Calculated properties

amorphous SiO2 surface with 4.1 OH groups per nm², band of the bend of OH bonded to Si (mixed with the Si-O stretch of OH bonded to Si; motion of the slab's own bonds; one mode per cell) at the reacting site after the step O-H* + (O)2HfCl2* → (O)3HfCl* + HCl (earlier: HfCl4 binds at O-H and loses Cl as HCl, then the grafted group loses Cl as HCl to another O-H), cell area 1.5 nm²; rev-vdW-DF2 (remark: such values missed their lab check in r2SCAN+rVV10; one small patch, and a learned potential made the glass; the product may have lower forms; less sure, as it couples to atoms that were held); harmonic frequency ω 828 1/cm
clean Si(001)-(2×1) surface, band of the Ge-H stretch of GeH bonded to three Si (one mode per cell) at the reacting site after the step GeH4(g) → GeH3* + H* (at neighbouring atoms of two dimers in one row (bare Ge and bare Ge)), cell area 2.4 nm²; rev-vdW-DF2 (remark: the product may have lower forms); harmonic frequency ω 1959 1/cm
β-trisilicon tetranitride, Mg(Si)–Si(N) center, charge +1, Cs symmetry, local vibrational mode: the only one, mostly of atoms other than the defect's Si, in a phonon gap; r2SCAN (remark: its lab check passed, but had no case like this); harmonic frequency ω 798 1/cm